DFT results

[HSE06] Al1 Nb1 Ni2 [P63/mmc], Zn(Al) center, on 1 of 8 sublattice sites (remark: doubtful: the average over energy may be far from the value at the Fermi level itself, and can even change the other way): electronic DOS in a window of about ±0.4 eV centered on the Fermi energy = 0.335 states/eV per atom
[PBEsol] C5 Hf4 V1, (001) thin film, ~11 Å slab cut parallel to the {100} planes of the cubic parent structure: a-axis lattice constant = 3.210 Å, average nearest-neighbor distance = 2.190 Å, thickness t measured between outermost atomic centres = 8.998 Å
[HSE12] Ca2 O6 Pb1 Sn1, (010) thin film, with a thickness of about 12 Å, orientation given in the ordered crystal's own axes: IP = 7.52 eV
[PBEsol] Pb1 Rb2 S4 Th1 [P2/m]: Hill shear modulus = 21.89 GPa, polycrystalline Young's modulus (Hill) = 55.51 GPa, Hill-averaged Poisson ratio = 0.268
[HSE06] Fe1 Ru2 Ti3 [P4/mmm] (remark: doubtful: it includes the strain energy of another functional's geometry): E_form = -0.67 eV per atom
[r2SCAN] Ba3 Cu6 Ge2 Si1 [C2/m]: E_form = -0.29 eV per atom
[HSE06] HgZnS2 [R3m], (11-20) surface, 7.9 Å film: calculated smallest valence-to-conduction band gap at the same k-point = 2.366 eV
[r2SCAN] WCrB [Pnma]: E_form = -0.29 eV per atom